DFT results

Q: What does BLYP give for the (10-11) surface plane of AlFe3 (P6_3/mmc) (9.0 Å thick film)?
A: The density of states within about 0.2 eV of the Fermi level is 0.904 states/eV per atom, the spin polarisation near the Fermi level is -47.59 % and the largest spin moment on one atom is 2.542 μB.

Task: estimate the PBEsol result for Co8Mo (I4/mmm).
Answer: density of states within about 0.2 eV of the Fermi level 1.255 states/eV per atom, spin polarisation near the Fermi level -52.68 %, shear modulus (Hill average) 122.3 GPa, Young's modulus (Hill average) 315.5 GPa, elastic constant C11 443.7 GPa and elastic constant C12 95.43 GPa

Q: What does HSE06 give for the (100) surface plane of MnPdLaGe2 (I-4m2) (4.2 Å thick film)?
A: The density of states within about 0.2 eV of the Fermi level is 0.326 states/eV per atom, the spin polarisation near the Fermi level is 56.86 % and the largest spin moment on one atom is 4.213 μB.

Task: estimate the HSE12s result for the (001) surface plane of Sn6Ni4Y (I-42m) (13.9 Å thick film).
Answer: density of states within about 0.2 eV of the Fermi level 0.375 states/eV per atom

Task: estimate the r2SCAN result for a (100)-oriented slab of CoRh2W (approximately 8 Å in thickness, {0001}-oriented in the parent hexagonal frame, copper in place of the outermost cobalt) (remark: doubtful: a missing or small moment may come from starting with too little spin, or none).
Answer: density of states within about 0.2 eV of the Fermi level 0.706 states/eV per atom

Q: What does PBEsol give for the (010) surface plane of Ga2Ag7Au2 (C2/m) (4.0 Å thick film) (remark: doubtful)?
A: The density of states within about 0.2 eV of the Fermi level is 0.369 states/eV per atom.

Q: What does HSE06 give for Co2ErSi2 (I4/mmm)?
A: The density of states within about 0.2 eV of the Fermi level is 0.227 states/eV per atom, the spin polarisation near the Fermi level is 0.55 % and the largest spin moment on one atom is 3.015 μB.

Q: What does r2SCAN give for a (100) film of NiAu5 (about 13 Å thick ({100} on the underlying tetragonal axes))?
A: The density of states within about 0.2 eV of the Fermi level is 0.505 states/eV per atom.

Task: estimate the HSE06 result for the (110) surface of Zr3Pd2In (P4/mmm) (6.6 Å film).
Answer: density of states within about 0.2 eV of the Fermi level 0.687 states/eV per atom

Q: What does vdW-DF-C09 give for the (010) surface plane of HfFe2Si2 (Pbcm) (10.4 Å thick film) (remark: doubtful)?
A: The density of states within about 0.2 eV of the Fermi level is 0.611 states/eV per atom, the spin polarisation near the Fermi level is -8.24 % and the largest spin moment on one atom is 1.250 μB.

Q: What does PBEsol give for the (100) surface plane of Sn2Ag3Au4 (C2/m) (17.5 Å thick film)?
A: The density of states within about 0.2 eV of the Fermi level is 0.327 states/eV per atom.

Q: What does r2SCAN+rVV10 give for the (110) surface plane of Al2MoW (P4mm) (11.4 Å thick film)?
A: The density of states within about 0.2 eV of the Fermi level is 0.423 states/eV per atom.

Q: What does r2SCAN+SOC give for the (010) surface plane of MoVAs4 (Cm) (4.9 Å thick film)?
A: The density of states within about 0.2 eV of the Fermi level is 0.611 states/eV per atom.

Task: estimate the vdW-DF3-opt2 result for the (11-20) surface plane of InZnPtBa (R3m) (9.0 Å thick film) (remark: doubtful).
Answer: density of states within about 0.2 eV of the Fermi level 0.615 states/eV per atom

Q: What does PBEsol give for a (110) film of Mg2ZrTi (about 8 Å thick, with Ag for the outermost Mg) (remark: doubtful: the cells may be in different spin or electronic states, so their differences needn't come from the stated change)?
A: The density of states within about 0.2 eV of the Fermi level is 1.093 states/eV per atom.

Task: estimate the r2SCAN+D3(BJ) result for a two-dimensional structure of TaZrHfSe6 (R3) (1-layer-thick film).
Answer: density of states within about 0.2 eV of the Fermi level 0.423 states/eV per atom

Q: What does r2SCAN+SOC give for the (110) surface of TaV2Ru (F-43m) (6.5 Å film)?
A: The density of states within about 0.2 eV of the Fermi level is 1.119 states/eV per atom.

Task: estimate the r2SCAN result for the (010) surface plane of Nb2Cu3O8 (P-1) (9.6 Å thick film) (remark: not the ground state).
Answer: density of states within about 0.2 eV of the Fermi level 0.351 states/eV per atom, spin polarisation near the Fermi level -88.15 % and largest spin moment on one atom 0.712 μB

Q: What does r2SCAN give for the (11-20) surface of SrMg2Pt (R3m) (6.9 Å film)?
A: The density of states within about 0.2 eV of the Fermi level is 0.501 states/eV per atom.

Q: What does PBEsol give for ZnPt2ScSr (I-4m2)?
A: The density of states within about 0.2 eV of the Fermi level is 0.493 states/eV per atom, the shear modulus (Hill average) is 30.45 GPa, the Young's modulus (Hill average) is 82.44 GPa, the elastic constant C11 is 114.6 GPa, the elastic constant C12 is 73.52 GPa and the elastic constant C13 is 81.73 GPa.

Task: estimate the BEEF-vdW result for the (11-20) surface plane of Ga4PdIr2Ba (R-3m) (4.3 Å thick film).
Answer: density of states within about 0.2 eV of the Fermi level 0.662 states/eV per atom

Task: estimate the PBEsol result for U2W (I4/mmm).
Answer: density of states within about 0.2 eV of the Fermi level 2.238 states/eV per atom and mean Fermi velocity 2.280 10⁵ m/s

Q: What does r2SCAN give for the (10-11) surface plane of Sn2AuNi2Sb2 (R-3m) (11.0 Å thick film)?
A: The density of states within about 0.2 eV of the Fermi level is 0.504 states/eV per atom.

Task: estimate the HSE06 result for the (100) surface plane of GaAg2Sr2 (C2/c) (10.0 Å thick film).
Answer: density of states within about 0.2 eV of the Fermi level 0.511 states/eV per atom